First-principles data

formula  case  theory  remark  result
Al adatom on Al-terminated D513 Ni2Al3(10-10)  ideal surface with the energetically preferred termination  r2SCAN  not checked against measurements  attempt frequency ν<sub>0</sub> (Vineyard) across [010] 5.6 THz; imaginary frequency at the top of the migration barrier across [010], given as a positive number 2.5 THz
the Al adatom on Al/Ru-terminated Os2Al3-type Ru2Al3(112)  ideal cut, lowest-energy termination  r2SCAN  not checked against measurements; uses lower magnetic states in which it wasn't relaxed; this ideal face wouldn't be stable in equilibrium  attempt frequency ν<sub>0</sub> (Vineyard) along [-110] 7.9 THz; imaginary frequency of the transition state for diffusion along [-110] (absolute value) 2.8 THz
missing Cu atom in the fcc Cu(311) surface  without surface reconstruction  r2SCAN  not checked against measurements  attempt frequency ν<sub>0</sub> (Vineyard) across [0-11] 56 THz; imaginary frequency at the top of the migration barrier across [0-11], given as a positive number 2.1 THz
single aluminum adatom on the aluminum-terminated (100) face of CsCl-structured RuAl  ideal surface with the energetically preferred termination  r2SCAN  not checked against measurements; uses lower magnetic states in which it wasn't relaxed  frequency factor from Vineyard theory 1.1 THz; modulus of the imaginary vibrational frequency at the saddle point 1.6 THz
the Si adatom on Si-terminated C40 NbSi2(10-10)  top atoms shifted to the lowest form found in the cut's own cell  r2SCAN  not checked against measurements  attempt frequency ν<sub>0</sub> (Vineyard) along [010] 5.8 THz; imaginary frequency of the transition state for diffusion along [010] (absolute value) 2.3 THz
Ru surface vacancy on CsCl-structured RuSi(110) with mixed Ru–Si termination  without surface reconstruction  r2SCAN  not checked against measurements  attempt frequency ν<sub>0</sub> (Vineyard) across [001] 110 THz; imaginary frequency at the top of the migration barrier across [001], given as a positive number 2.1 THz
single aluminum adatom on the aluminum-terminated (100) face of CsCl-structured OsAl  ideal surface with the energetically preferred termination  r2SCAN  not checked against measurements; uses lower magnetic states in which it wasn't relaxed  frequency factor from Vineyard theory 0.70 THz; modulus of the imaginary vibrational frequency at the saddle point 1.5 THz
Si vacancy on Si-terminated fluorite CoSi2(111)  ideal surface with the energetically preferred termination  r2SCAN  not checked against measurements; the vibrations may not be converged with the k-points; the vibrations' electronic state is unsure; this ideal face wouldn't be stable in equilibrium  frequency factor from Vineyard theory 9.9 THz
bcc W(111) surface vacancy  without surface reconstruction  r2SCAN  not checked against measurements; this ideal face wouldn't be stable in equilibrium  frequency factor from Vineyard theory 72 THz; modulus of the imaginary vibrational frequency at the saddle point 1.9 THz
Au vacancy on Al-terminated fluorite AuAl2(111)  ideal surface with the energetically preferred termination  r2SCAN  not checked against measurements; its lowest form is Al vacancy plus Al on Au's site; a lower path may exist; this ideal face wouldn't be stable in equilibrium  frequency factor from Vineyard theory 500 THz; modulus of the imaginary vibrational frequency at the saddle point 2.1 THz
the Al adatom on Al-terminated D022 Al3V(101)  ideal cut, lowest-energy termination  r2SCAN  not checked against measurements; uses lower magnetic states in which it wasn't relaxed; this ideal face wouldn't be stable in equilibrium  attempt frequency ν<sub>0</sub> (Vineyard) across [010] 68 THz; imaginary frequency at the top of the migration barrier across [010], given as a positive number 3.2 THz
Al vacancy on the Al/Zr-terminated (100) surface of L1_2 Zr<sub>3</sub>Al  top atoms rearranged into the most stable geometry found in the bulk-terminated surface cell  r2SCAN  not checked against measurements; uses lower magnetic states in which it wasn't relaxed  frequency factor from Vineyard theory 420 THz; modulus of the imaginary vibrational frequency at the saddle point 1.5 THz
the Al vacancy on Al-terminated C15 Al2Lu(111)  ideal cut, lowest-energy termination  r2SCAN  not checked against measurements  frequency factor from Vineyard theory 26 THz; modulus of the imaginary vibrational frequency at the saddle point 3.7 THz
adsorbed aluminum atom on the Al-terminated surface of (112)-oriented I4/mmm Al<sub>4</sub>Ca  ideal surface with the energetically preferred termination  r2SCAN  not checked against measurements  attempt frequency ν<sub>0</sub> (Vineyard) along [-110] 36 THz; imaginary frequency of the transition state for diffusion along [-110] (absolute value) 1.0 THz
the Cu adatom on Al-terminated C2/m CuAl(110)  ideal cut, lowest-energy termination, cell with β = 125°  r2SCAN  not checked against measurements; its lowest form is Cu on Al's site plus Al adatom; this ideal face wouldn't be stable in equilibrium  attempt frequency ν<sub>0</sub> (Vineyard) along [1-10] 25 THz; imaginary frequency of the transition state for diffusion along [1-10] (absolute value) 2.0 THz
atomic Pd(ads) on the Pd/Si-terminated (11-21) plane of Fe<sub>2</sub>P-type Pd<sub>2</sub>Si  top atoms rearranged into the most stable geometry found in the bulk-terminated surface cell  r2SCAN  not checked against measurements; the vibrations may not be converged with the k-points; the crystal distorts easily, so it may depend on the cell; may be far off, as the crystal is nearly unstable; the path runs obliquely to this direction  attempt frequency ν<sub>0</sub> (Vineyard) along [11-2] 18 THz